crystal & space group & case & expt. & functional & remark & result \\
\hline
SnGeSi2O8 & Pm & - & - & PBEsol & - & average electronic part of the relative permittivity 4.052 \\
Al2PAs & P3m1 & -4.5% biaxial strain in the (11-20) plane & - & PBEsol & doubtful & average electronic part of the relative permittivity 9.130; n$_∞$ (orientational average) 3.022 \\
OsRuAs$_4$ & P2/m & - & - & PBE & doubtful & average electronic part of the relative permittivity 22.07; n$_∞$ (orientational average) 4.697 \\
NaAgCl$_2$ & P4/mmm & (110) in-plane biaxial strain of +2.4% & - & PBE & - & average electronic part of the relative permittivity 3.811; n$_∞$ (orientational average) 1.952 \\
Na$_2$CO$_3$ (disodium carbonate) & C2/m & - & refractive index 1.535 (powder) & PBE & - & average electronic part of the relative permittivity 2.360; n$_∞$ (orientational average) 1.536 \\
zincblende boron antimonide & - & - & - & PBE & - & average electronic part of the relative permittivity 11.45; n$_∞$ (orientational average) 3.384; birefringence (n$_e$ − n$_o$) 0.000 \\
Ga$_3$P$_2$As & Imm2 & - & - & PBEsol & doubtful & average electronic part of the relative permittivity 11.50; n$_∞$ (orientational average) 3.392 \\
CdZnSSe & Pmm2 & - & - & PBEsol & doubtful & average electronic part of the relative permittivity 7.024; n$_∞$ (orientational average) 2.650 \\
Ga$_6$PN$_5$ & P31m & (0001) in-plane biaxial strain of +0.5% & - & r²SCAN & - & average electronic part of the relative permittivity 6.428 \\
Ag3Cu3N2 & P-4m2 & - & - & PBE & doubtful & average electronic part of the relative permittivity 9.849; n$_∞$ (orientational average) 3.138 \\
LiScSe$_2$ & Imma & - & - & PBEsol & doubtful & average electronic part of the relative permittivity 9.368; n$_∞$ (orientational average) 3.061 \\
Ag$_2$SeBr$_6$ & Fm$\bar{3}$m & - & - & PBEsol & doubtful & average electronic part of the relative permittivity 7.491; n$_∞$ (orientational average) 2.737 \\
Cu2InAlO4 & P-3m1 & - & - & PBE & doubtful & average electronic part of the relative permittivity 5.426 \\
zinc-blende AlAs & F-43m & - & electronic permittivity 8.16 (300 K) & PBEsol & - & average electronic part of the relative permittivity 9.569 \\
AlN (aluminium nitride) & - & - & electronic permittivity 4.6, refractive index 2.25 (wurtzite, at 400 nm) & PW91 & - & average electronic part of the relative permittivity 4.520; n$_∞$ (orientational average) 2.126; birefringence (n$_e$ − n$_o$) 0.049 \\
Ga$_2$Te$_5$ (digallium pentatelluride) & I4/m & - & - & PBEsol & doubtful & average electronic part of the relative permittivity 17.33; n$_∞$ (orientational average) 4.163 \\